gaseous RuI(CO), name: carbonyliodoruthenium
functional: binary-encounter-Bethe (BEB) theory on G0W0 levels//ωB97X-D3(BJ)
remark: not checked against measurements; a ground state's spin is unsure
total electron-impact ionization cross section Q_ion(70 eV): 14.5 Å²
total electron-impact ionization cross section Q_ion(100 eV): 13.8 Å²
total electron-impact ionization cross section Q_ion(200 eV): 10.8 Å²
total electron-impact ionization cross section Q_ion(500 eV): 6.34 Å²
total electron-impact ionization cross section Q_ion(1000 eV): 3.84 Å²